Computed values

ZnHgS2 (space group P2, No. 3) (uniaxial strain ε = -2.4% along [001]) was studied in PBEsol, where its hole effective mass (harmonic mean over directions) equals 0.763 m0, its energy relative to the unstrained structure equals 2.516 meV/atom and its uniaxial normal stress (compression negative) equals -1.624 GPa.
MnPO3 (space group C2/m, No. 12) was studied in rev-vdW-DF2, where its hole effective mass (harmonic mean over directions) equals 2.655 m0 and its highest spin magnetic moment among all atomic sites equals 4.473 μ_B.
Within PBE, La2MgO4 (space group I4/mmm, No. 139) ((001) in-plane biaxial strain of +1.6%, no out-of-plane cell relaxation) (remark: doubtful) is found to have a hole effective mass (harmonic mean over directions) of 1.957 m0.
SnGeSe2 (space group Pmc21, No. 26) (uniaxial strain ε = +1% along [100]) was studied in LDA, where its hole effective mass (harmonic mean over directions) equals 0.333 m0.
B6N5P (space group R32) was studied in GLLB-SC, where its hole effective mass (harmonic mean over directions) equals 0.561 m0.
Within PBEsol, AlInGaScO6 (space group Cm, No. 8) (uniaxial strain ε = -0.8% along [010]) (remark: doubtful) is found to have a hole effective mass (harmonic mean over directions) of 2.005 m0.
Within PBE, barium indium niobate (space group Amm2, No. 38) (remark: doubtful) is found to have a hole effective mass (harmonic mean over directions) of 0.671 m0.
aluminium trichloride (space group C2/m, No. 12) ((001) in-plane biaxial strain of +2.4%, no out-of-plane cell relaxation) was studied in PBE+D3, where its hole effective mass (harmonic mean over directions) equals 1.711 m0, its energy relative to the unstrained structure equals 7.674 meV/atom and its average in-plane stress (tensile positive) equals 2.153 GPa.
Ga6P2AsSb3 (space group Pmm2, No. 25) was studied in RPBE (remark: doubtful: the gap is so narrow that the bands may be inverted), where its hole effective mass (harmonic mean over directions) equals 0.072 m0.
Within r²SCAN, Mg2CdCaSe4 (space group Cm) (on the lattice of Mg2CdCaS4) is found to have a hole effective mass (harmonic mean over directions) of 0.600 m0.
ZrHf3O8 (space group P-4m2, No. 115) was studied in LDA (remark: doubtful), where its hole effective mass (harmonic mean over directions) equals 1.166 m0.
Within r²SCAN, a sheet of plumbous oxide (uniaxial ΔL/L_0 = +1.2% along the in-plane direction orthogonal to a shortest lattice vector) is found to have a hole effective mass (harmonic mean over directions) of 1.980 m0, an energy relative to the unstrained structure of 0.086 meV/atom and a uniaxial stress (tension positive) of 0.203 N/m.
MgZnGe2O6 (space group R3) was studied in PBE, where its hole effective mass (harmonic mean over directions) equals 2.181 m0.
Within PBEsol, B4PN3 (space group P-43m, No. 215) is found to have a hole effective mass (harmonic mean over directions) of 0.417 m0.
NbTaN2 (space group C2, No. 5) (uniaxial strain ε = -1.2% along [100]) was studied in WC (remark: doubtful), where its hole effective mass (harmonic mean over directions) equals 0.791 m0.
ZnCd2MgS4 (space group Cm, No. 8) (using the MgCd2ZnSe4 cell parameters) was studied in optB88-vdW, where its hole effective mass (harmonic mean over directions) equals 0.373 m0.
Within PBE+D3(BJ), GeSi2N4 (space group Cc) (-2% uniaxial strain along [001]) (remark: doubtful) is found to have a hole effective mass (harmonic mean over directions) of 1.250 m0.
As2SiWO8 (space group Pm) was studied in LDA, where its hole effective mass (harmonic mean over directions) equals 1.708 m0.
Within PBEsol, TiSiC2 (space group P3m1) (-0.5% biaxial strain in the (11-20) plane) is found to have a hole effective mass (harmonic mean over directions) of 0.594 m0, an energy relative to the unstrained structure of 0.844 meV/atom and an average in-plane stress (tensile positive) of -1.873 GPa.
Within PBEsol, TiSi3O8 (space group Cmmm) (-0.8% biaxial strain in the (100) plane) is found to have a hole effective mass (harmonic mean over directions) of 1.489 m0, an energy relative to the unstrained structure of 2.553 meV/atom and an average in-plane stress (tensile positive) of -5.621 GPa.
Sn4SSeTe2 (space group Pm, No. 6) was studied in rev-vdW-DF2, where its hole effective mass (harmonic mean over directions) equals 0.178 m0.
Within PBE+D3(BJ), Al2SeS (space group P-6m2) is found to have a hole effective mass (harmonic mean over directions) of 0.510 m0, a modulus of rigidity (Hill average) of 20.15 GPa, a Young's modulus (Voigt–Reuss–Hill average) of 50.45 GPa, a C11 of 103.4 GPa and a C12 of 28.43 GPa.
Within PBE+D3(BJ), In2Ga2AlP5 (space group R3m) is found to have a hole effective mass (harmonic mean over directions) of 0.213 m0.
Within PBEsol, corundum-type diindium trioxide (applied [1-100]–[0001] shear of +3%) (remark: doubtful) is found to have a hole effective mass (harmonic mean over directions) of 1.557 m0.